Calculated properties

crystal; symmetry; theory; remark; result
SmO(OH); R3m; DFT (r2SCAN); 4f levels left out; calculated direct band gap 5.13 eV
Li2GaAlSi2; P-4m2; hybrid DFT (HSE06); -; "calculated direct band gap 0.62 eV; ρ 2.71 g/cm3; energy relative to competing phases 8 meV per atom"
barium lead selenide BaPb₃Se₄; Pm3̄m, #221; hybrid DFT (HSE06); -; calculated direct band gap 1.01 eV
K2TiS3; C2/c; hybrid DFT (HSE06); -; calculated direct band gap 2.12 eV
In2SiF6; P-3m1; hybrid DFT (HSE06); -; "calculated direct band gap 4.92 eV; bandgap calculated with spin–orbit coupling (SOC) 4.69 eV"
potassium sodium aluminum arsenide K₂NaAlAs₂; Ibam, #72; hybrid DFT (HSE06); -; calculated direct band gap 2.17 eV
ordered MnSe₀.₇₅S₀.₂₅; Pm3̄m, #221; hybrid DFT (HSE06); -; calculated direct band gap 2.98 eV
potassium aluminum bismuth hydride K₂AlBiH₂; Imm2, #44; DFT (r2SCAN); -; calculated direct band gap 1.64 eV